First-principles data

Within LDA, GeSi2N4 (space group Pm) (+1% uniaxial strain along [010]) is found to have a longest distance from Si to its first shell of neighbours of 1.774 Å and a mean transverse strain of -0.201 %. FeB-type TiSi was studied in r2SCAN, where its longest distance from Si to its first shell of neighbours equals 2.756 Å.